First-principles data

Q: What does RPBE//rev-vdW-DF2 give for MoO<sub>2</sub>Br<sub>2</sub> adsorbed on the Mo(110) surface precovered with 10.7 × 10^14 Si atoms/cm² (1.12 nm² cell) (remark: the same calculation in rev-vdW-DF2 missed its lab check on clean surfaces; an adsorbed state may be short-lived; it may split as it lands)?
A: The ΔΔE_ads vs. clean surface (positive = weaker binding) is 2.72 eV.

Task: estimate the RPBE//rev-vdW-DF2 result for PF<sub>3</sub> adsorbed on the Ru(0001) surface precovered with 2.5 × 10^14 I atoms/cm² (1.59 nm² cell) (remark: the same calculation in rev-vdW-DF2 missed its lab check on clean surfaces; the layer rearranges into a lower form than its reference; the search may have missed a lower arrangement of the layer; the clean surface's cell may differ in width).
Answer: ΔΔE_ads vs. clean surface (positive = weaker binding) 0.01 eV